First-principles data

crystal & case & functional & remark & result \\
\hline
fluorinated anatase TiO2(101), with 5.2 terminal F and 5.2 bridging F per nm² & C atom (bonded to 3 H and C; C-C 1.49 Å) of intact adsorbed acetylacetone (enol), coverage 0.86 per nm² & r2SCAN+rVV10 & a bond of the surface opens & shortest C–H bond 1.09 angstrom; d_max(C–H) 1.10 angstrom; height relative to the topmost heavy atom of the surface before adsorption 1.9 angstrom \\
hydroxylated monoclinic HfO₂(001) surface (7.6 bridging OH/nm²) & C atom (bonded to 3 H and N; one of 2 alike) of intact adsorbed HNMe2, surface concentration Γ = 0.95 nm⁻² & r2SCAN+rVV10 & - & shortest C–H bond 1.09 angstrom; d_max(C–H) 1.10 angstrom; length of the C–N bond 1.48 angstrom; height relative to the topmost heavy atom of the surface before adsorption 1.6 angstrom \\
pristine GaAs (110) facet & C atom (in C2H6N; bonded to 3 H and N; one of 2 alike) of the adsorbed product of the step Ti(NMe2)4 → Ti(NMe2)3* + NMe2*, surface concentration Γ = 0.74 nm⁻² & r2SCAN+rVV10 & the product may have lower forms & shortest C–H bond 1.09 angstrom; d_max(C–H) 1.10 angstrom; length of the C–N bond 1.44 angstrom; height relative to the topmost heavy atom of the surface before adsorption 2.4 angstrom \\
silanol-terminated SiO₂ (α-cristobalite, (101) face) with 4.9 single ≡Si–OH sites per nm² & C atom (in C5H14OSbSiTe; bonded to 2 H, O and C) of the adsorbed product of the step O-Sb(OEt)2* + Te(SiMe3)2 → O-Sb(OEt)(Te(SiMe3))* + SiMe3(OEt) (earlier: Sb(OEt)3 binds at O-H and loses OEt as EtOH), surface concentration Γ = 0.61 nm⁻² & r2SCAN+rVV10 & the product may have lower forms & shortest C–H bond 1.09 angstrom; d_max(C–H) 1.10 angstrom; length of the C–O bond 1.44 angstrom; C-C bond distance 1.51 angstrom; height relative to the topmost heavy atom of the surface before adsorption 2.1 angstrom \\
pristine RuAl (110) facet & C atom (bonded to 3 H and C) of intact adsorbed EtNH2, surface concentration Γ = 1.00 nm⁻² & r2SCAN+rVV10 & - & shortest C–H bond 1.09 angstrom; d_max(C–H) 1.11 angstrom; C-C bond distance 1.51 angstrom; height relative to the topmost heavy atom of the surface before adsorption 3.1 angstrom \\
Co(0001) (clean surface) & C atom (bonded to 3 H and C) of intact adsorbed BuNH2, surface concentration Γ = 1.19 nm⁻² & r2SCAN+rVV10 & - & shortest C–H bond 1.09 angstrom; d_max(C–H) 1.10 angstrom; C-C bond distance 1.52 angstrom; height relative to the topmost heavy atom of the surface before adsorption 3.6 angstrom \\
β-Si₃N₄(0001) slab terminated by 6.0 NH₂ and 6.0 NH per square nanometer of surface & C atom (in a molecule with no bond to the surface; bonded to 2 H, N and C; one of 4 alike) of intact adsorbed SiH2(NEt2)2, surface concentration Γ = 0.67 nm⁻² & r2SCAN+rVV10 & - & shortest C–H bond 1.09 angstrom; d_max(C–H) 1.10 angstrom; length of the C–N bond 1.46 angstrom; C-C bond distance 1.52 angstrom; height relative to the topmost heavy atom of the surface before adsorption 2.6 angstrom \\